First-principles data

1. Cd3Mg2SSe4 [R3m], +1.5% (0001) biaxial strain: PBEsol (remark: doubtful) direction-averaged optical dielectric constant 6.278, directionally averaged long-wavelength refractive index 2.506
2. MgNaBN2 [I-4m2], -0.75% uniaxial deformation along [001]: LDA direction-averaged optical dielectric constant 3.083, directionally averaged long-wavelength refractive index 1.756, optical anisotropy Δn (ne − no) 0.232
3. SnRb2Cl2Br4 [C2/m]: r2SCAN direction-averaged optical dielectric constant 3.028, directionally averaged long-wavelength refractive index 1.740
4. Cd3AsClI2 [Pm]: EV93 (remark: doubtful) direction-averaged optical dielectric constant 5.038, directionally averaged long-wavelength refractive index 2.245
5. copper(I) tetracyanoborate [P-43m], biaxially strained by -2.4% in the (001) plane, cell otherwise fixed: LDA direction-averaged optical dielectric constant 3.290, directionally averaged long-wavelength refractive index 1.814, optical anisotropy Δn (ne − no) 0.019
6. rubidium hexachlorotellurate(IV) [I4/m]: r2SCAN direction-averaged optical dielectric constant 3.162, directionally averaged long-wavelength refractive index 1.778, optical anisotropy Δn (ne − no) 0.000; vs measured: Rb2TeCl6 (K2PtCl6 type, Fm-3m): refractive index 1.867 (at 589 nm)
7. CdTl2GeS4 [I-42m]: r2SCAN (remark: doubtful) direction-averaged optical dielectric constant 6.812, directionally averaged long-wavelength refractive index 2.610
8. Lu4SrBa2O9 [R3]: PBEsol direction-averaged optical dielectric constant 4.308, directionally averaged long-wavelength refractive index 2.075, optical anisotropy Δn (ne − no) 0.027
9. Mg3Zn3S2Te4 [P1]: PBEsol (remark: doubtful) direction-averaged optical dielectric constant 6.652, directionally averaged long-wavelength refractive index 2.579
10. Mg2SiSe4 [I-42m]: AM05 direction-averaged optical dielectric constant 4.971, directionally averaged long-wavelength refractive index 2.230, optical anisotropy Δn (ne − no) 0.024
11. Ca3AlGa2Si2NbO14 [C2], uniaxial strain ∥ [100]: +1%, transverse dimensions constant: r2SCAN+D3(BJ)-ATM direction-averaged optical dielectric constant 3.281, directionally averaged long-wavelength refractive index 1.811
12. Al3RhS6 [R-3]: r2SCAN direction-averaged optical dielectric constant 9.591, directionally averaged long-wavelength refractive index 3.097